DFT results

crystal & symmetry & system & theory & remark & result \\
\hline
[Ce(C$_6$H$_{12}$NO$_4$)(H$_2$O)$_4$]2+ (solvent: water) & - & distorted dodecahedral, doublet, ligand bound by 2 alcohol OH, 1 amine N and 1 carboxyl O, protonated at coordinated alcohol O ×2; ligand, in any protonation state: bicinate & ωB97M-V/SMD//B3LYP-D4 with no outer waters & - & Ce-O(carboxyl) bond order (Wiberg) 0.51; lowest Wiberg bond order from Ce to the ligand's alcohol OH 0.29; highest Wiberg bond order from Ce to the ligand's alcohol OH 0.31; Ce–N(amino) WBI 0.26; minimum Ce–water Wiberg bond order 0.28; highest WBI among the Ce–H2O bonds 0.32 \\
RhSi & Pnma & Au migration by the vacancy mechanism, on Rh's site, paired with a vacancy of Rh, axes b < a < c, rich limits set by the pure elements or spontaneous vacancies, ignoring other compounds & r²SCAN & this method missed its lab check; an upper bound; diffusion in real samples may be far faster & Q with thermal equilibrium vacancies (Rh-rich limit) 5.77 eV; Q with thermal equilibrium vacancies (Si-rich limit) 4.08 eV \\
NH$_2$/OH/NH-terminated a-Si$_2$N$_2$O (1.7, 3.4 and 3.4 groups/nm², respectively) & - & etch step (*N)(*O)2Si(NH2) + H2O(g) → (*N)(*O)2Si(OH) + NH3(g) (H2O replacing NH2), 1.18 nm² slab cell, reaction at the Si with starting bonds of 1.63 and 1.64 Å to O and 1.71 and 1.72 Å to N, of which the 1.71 Å one is cleaved & r2SCAN+rVV10 & one patch of a glass that a learned potential made; one site of one small amorphous model; the surface is metastable, as it has a lower form & zero-point energy correction to the barrier relative to the adsorbed reactant -0.09 eV; vibrational zero-point correction to the saddle-point energy relative to the infinitely separated reactants 0.05 eV; zero-point vibrational energy (ZPVE) correction to the pre-reaction adsorption energy 0.14 eV \\
α-Al2O3 & R-3c & Ga on Al's site next to a vacancy of O, net spin 1 μB at charge +1 and 0 μB at charge 0 & r²SCAN & one charge is never the lowest (negative U); such values missed their lab check & E(q = +1, R$_{eq}$ of q = 0) − E(q = +1, R$_{eq}$ of q = +1) 1.70 eV; Huang–Rhys factor in charge state +1, starting from the geometry of charge state 0 49; ħΩ (charge +1, +1/0 configuration coordinate) 29 meV; E(q = 0, R$_{eq}$ of q = +1) − E(q = 0, R$_{eq}$ of q = 0) 1.80 eV; Huang–Rhys factor in charge state 0, starting from the geometry of charge state +1 53; ħΩ (charge 0, +1/0 configuration coordinate) 29 meV \\